Calculated properties

compound; case; method; remark; (+1/-1) charge transition level above the Ge VBM [eV]
interstitial H near the GeO2/Ge(111) interface; 2.9 Å into Ge from interface 1, 1 Ge bonds at q = +1, 1 Ge bonds at q = -1; HISS; "one site in one model; a metastable level in HSE06; its depth differs with its charge; the same calculation in HSE06 missed its lab check"; 0.51